## amorphous InGaZnO4 of low density (5.53 g/cm³), In atom (bonded to 6 O; 2.72 Å from the defect) at an O vacancy holding two H (charge +2; as one H on metal and a hydroxyl; the missing O was bonded to 1 In and 2 Ga; nearest metals Ga at 1.7 Å, In at 2.2 Å, Ga at 2.5 Å, Zn at 3.0 Å and Ga at 3.5 Å)
HSE06 on r2SCAN geometries results
remark: such values missed their lab check, which had only other elements; a learned potential made the glass
¹¹⁵In quadrupolar coupling constant C_Q: 193 MHz

## amorphous In-Ga oxide (In:Ga = 3:1), In atom (bonded to 6 O; to 5 O without the defect; 3.92 Å from the defect) at an O vacancy (charge 0; the missing O was bonded to 2 In and 1 Ga; nearest metals Ga at 1.6 Å, In at 2.0 Å, In at 2.6 Å, In at 2.9 Å and In at 3.7 Å)
HSE06 on r2SCAN geometries results
remark: such values missed their lab check, which had only other elements; a learned potential made the glass
¹¹⁵In quadrupolar coupling constant C_Q: 121 MHz

## a-In–Ga–Zn–O with cation ratio In:Ga:Zn = 2:1:1, In atom (neighbours O at 2.08, 2.11, 2.11, 2.14 and 2.34 Å; nearest metal In at 3.30 Å; 2.76 Å from the defect) at interstitial H (charge +1; as a hydroxyl; nearest metals Ga at 2.4 Å, In at 2.7 Å, In at 2.8 Å, Ga at 2.9 Å and Zn at 3.0 Å)
HSE06 on r2SCAN geometries results
remark: such values missed their lab check, which had only other elements; a learned potential made the glass
¹¹⁵In quadrupolar coupling constant C_Q: 219 MHz
electric field gradient asymmetry parameter: 0.10